First-principles data

Pt2GeSn (Fdd2, No. 43) was studied in HSE06, where its E_f equals -0.6 eV atom⁻¹. Within r²SCAN+rVV10, Ge2O3 (Pnma, No. 62) is found to have an E_f of -1.5 eV atom⁻¹. Within MACE-MPA-0 (machine-learned potential), TiV5W2 (I4/mmm) is found to have an E_f of 0.0 eV atom⁻¹. CaAg2GeS4 (I-42m, No. 121) was studied in PET-MAD-S 1.6 (machine-learned potential), where its E_f equals -0.8 eV atom⁻¹. Within r2SCAN, Nb2VC (P63/mmc, No. 194) is found to have an E_f of -0.3 eV atom⁻¹. Within PET-OMat-S (machine-learned potential), TaAl2 (P6422, No. 181) is found to have an E_f of -0.1 eV atom⁻¹. Within r2SCAN, La2Pt (Pnma) is found to have an E_f of -0.9 eV atom⁻¹. YIr2Zn3 (P6/mmm) was studied in vdW-DF-cx, where its E_f equals -0.4 eV atom⁻¹. Zn2Pb3S3Se2 (R-3m, No. 166) was studied in AM05 (remark: doubtful: it includes the strain energy of another functional's geometry), where its E_f equals -0.5 eV atom⁻¹. Within PET-OMat-S (machine-learned potential), CsCl3 (R-3m, No. 166) is found to have an E_f of -1.3 eV atom⁻¹. Within HSE06, Na2ZnTiTe4 (I-4, No. 82) is found to have an E_f of -0.8 eV atom⁻¹. FeCo2Pt4Ni (P2/m) was studied in vdW-DF2 (remark: doubtful: it includes the strain energy of another functional's geometry), where its E_f equals 0.1 eV atom⁻¹. Within r2SCAN, Tl2FeFCl3 (Immm, No. 71) (remark: not the ground state) is found to have an E_f of -1.4 eV atom⁻¹. Within r2SCAN, Ge7SiC4 (P3m1, No. 156) is found to have an E_f of 0.6 eV atom⁻¹. Within PET-MAD-S 1.6 (machine-learned potential), C6H12S2 (P-1) (remark: doubtful: it includes the strain energy of another functional's geometry) is found to have an E_f of -0.1 eV atom⁻¹. Within TPSS, NbAsP (P2/c, No. 13) (remark: doubtful: it includes the strain energy of another functional's geometry) is found to have an E_f of -0.6 eV atom⁻¹.